{"formula": "bare TiO2(110) in the rutile structure", "case": "ordered monolayer of the phosphonic acid C6H6F9O3P (R-PO(OH)2 → RPO3H* + H*, R = 1H,1H,2H,2H-perfluorohexyl, H* on a surface anion)", "xc": "BEEF-vdW on rev-vdW-DF2 geometries", "remark": "not checked against measurements; sensitive to the slab's thickness; a small difference, which magnifies errors; at one density or more, protons moved, so the layer isn't quite the equation's product", "reaction energy per added molecule (on going from 2.61 to 3.49 per nm², negative if favourable) [eV]": -1.4}
{"formula": "clean GaN(10-10) surface", "case": "ordered monolayer of the thiol C4H10S (R-SH → RS* + H*, R = butyl, H* on a surface anion)", "xc": "optB88-vdW on rev-vdW-DF2 geometries", "remark": "not checked against measurements; a small difference, which magnifies errors", "reaction energy per added molecule (on going from 2.43 to 3.04 per nm², negative if favourable) [eV]": -3.2, "reaction energy per added molecule (on going from 3.04 to 4.06 per nm², negative if favourable) [eV]": -3.0}
{"formula": "bare SnO2(110) in the rutile structure", "case": "ordered monolayer of the phosphonic acid C12H24F3O3P (R-PO(OH)2 → RPO3H* + H*, R = 12,12,12-trifluorododecyl, H* on a surface anion)", "xc": "rev-vdW-DF2", "remark": "not checked against measurements; sensitive to the slab's thickness; a small difference, which magnifies errors; at one density or more, a proton has passed between the heads, so the equation gives their average form; at one density or more, protons moved, so the layer isn't quite the equation's product", "reaction energy per added molecule (on going from 2.33 to 3.11 per nm², negative if favourable) [eV]": -3.0}
{"formula": "bare Ta(110) substrate", "case": "ordered monolayer of the phosphonic acid C8H19O3P (R-PO(OH)2 → RPO3* + H2, R = octyl)", "xc": "rev-vdW-DF2", "remark": "not checked against measurements; a small difference, which magnifies errors", "reaction energy per added molecule (on going from 3.72 to 4.35 per nm², negative if favourable) [eV]": -3.2, "reaction energy per added molecule (on going from 4.35 to 5.21 per nm², negative if favourable) [eV]": -2.7}
{"formula": "bare WC(0001), ending in W", "case": "ordered monolayer of the carboxylic acid C13H26O2 (R-COOH → RCOO* + ½ H2, R = dodecyl)", "xc": "rev-vdW-DF2", "remark": "not checked against measurements; a small difference, which magnifies errors; at one density or more, a carboxylate has bent over, and binds through its carbon too", "reaction energy per added molecule (on going from 3.90 to 4.55 per nm², negative if favourable) [eV]": -3.5, "reaction energy per added molecule (on going from 4.55 to 5.47 per nm², negative if favourable) [eV]": -3.5}
{"formula": "bare tetragonal SrTiO3(001), SrO-ended", "case": "ordered monolayer of the phosphonic acid C18H39O3P (R-PO(OH)2 → RPO3H* + H*, R = octadecyl, H* on a surface anion)", "xc": "BEEF-vdW on rev-vdW-DF2 geometries", "remark": "not checked against measurements; a small difference, which magnifies errors; at one density or more, protons moved, so the layer isn't quite the equation's product; at one density or more, includes a rearrangement of the surface", "reaction energy per added molecule (on going from 2.20 to 3.30 per nm², negative if favourable) [eV]": -3.8, "reaction energy per added molecule (on going from 3.30 to 4.95 per nm², negative if favourable) [eV]": -2.0}
{"formula": "bare (-111) surface of the monoclinic polymorph of ZrO2", "case": "ordered monolayer of the phosphonic acid C12H11O3P (R-PO(OH)2 → RPO3H* + H*, R = biphenyl-4-yl, H* on a surface anion)", "xc": "rev-vdW-DF2", "remark": "not checked against measurements; a small difference, which magnifies errors; at one density or more, a proton has passed between the heads, so the equation gives their average form; at one density or more, protons moved, so the layer isn't quite the equation's product", "reaction energy per added molecule (on going from 2.25 to 4.51 per nm², negative if favourable) [eV]": -2.5}
{"formula": "bare Au(111) substrate", "case": "ordered monolayer of the amine C10H6F17N (R-NH2 → RNH2*, R = 1H,1H,2H,2H-perfluorodecyl)", "xc": "optB88-vdW on rev-vdW-DF2 geometries", "remark": "not checked against measurements; without the herringbone reconstruction; a small difference, which magnifies errors", "reaction energy per added molecule (on going from 2.29 to 2.75 per nm², negative if favourable) [eV]": -1.9, "reaction energy per added molecule (on going from 2.75 to 3.43 per nm², negative if favourable) [eV]": -1.7}
{"formula": "bare MgO(100)", "case": "ordered monolayer of the amine C8H19N (R-NH2 → RNH2*, R = octyl)", "xc": "r2SCAN+rVV10 on rev-vdW-DF2 geometries", "remark": "not checked against measurements; a small difference, which magnifies errors", "reaction energy per added molecule (on going from 3.25 to 3.79 per nm², negative if favourable) [eV]": -1.3, "reaction energy per added molecule (on going from 3.79 to 4.55 per nm², negative if favourable) [eV]": -1.5}
{"formula": "clean RuAl(110) surface", "case": "ordered monolayer of the alkyne C6H10 (R-C≡CH → RCC* + ½ H2, R = butyl)", "xc": "r2SCAN+rVV10 on rev-vdW-DF2 geometries", "remark": "not checked against measurements; r2SCAN+rVV10's magnetism here may be an artefact; a small difference, which magnifies errors", "reaction energy per added molecule (on going from 3.19 to 3.99 per nm², negative if favourable) [eV]": -3.3, "reaction energy per added molecule (on going from 3.99 to 5.32 per nm², negative if favourable) [eV]": -1.9}
{"formula": "clean NiAl(110) surface", "case": "ordered monolayer of the amine C8H19N (R-NH2 → RNH2*, R = octyl)", "xc": "r2SCAN+rVV10 on rev-vdW-DF2 geometries", "remark": "not checked against measurements; a small difference, which magnifies errors", "reaction energy per added molecule (on going from 3.46 to 4.33 per nm², negative if favourable) [eV]": -1.0}
{"formula": "bare Pt(111) substrate", "case": "ordered monolayer of the phosphonic acid C2H7O3P (R-PO(OH)2 → RPO3H* + ½ H2, R = ethyl)", "xc": "BEEF-vdW on rev-vdW-DF2 geometries", "remark": "not checked against measurements; a small difference, which magnifies errors", "reaction energy per added molecule (on going from 3.75 to 4.28 per nm², negative if favourable) [eV]": 0.3}